Simulation summary

r2SCAN+rVV10 gives Sc2Ge2SeF13 (P-1) a shear modulus G of 21 GPa and an elastic modulus of 52 GPa.